Computed values

* tetragonal Mg2Sc2Co (I4/mmm), at a pressure of 2 GPa: LDA total magnetic moment per atom 0.07 μ_B/atom